Computed values

- reaction TiN* → Ti* + N* on N/Ti-terminated TiN(100): rev-vdW-DF2 r(Ti···N) of the scissile bond in the transition structure 3.34 angstrom, transition-state imaginary-mode wavenumber with immobile slab atoms, sign dropped 68 cm-1, transition-state net Bader charge of the adsorbate -0.24 e, zero-point energy correction to the forward activation energy -0.02 eV